First-principles data

| compound | symmetry | method | DOS near EF (about ±0.2 eV) [states/eV per atom] |
|---|---|---|---|
| Hf3 Ti2 W1 | P4/mmm, tetragonal | HSE06 | 1.274 |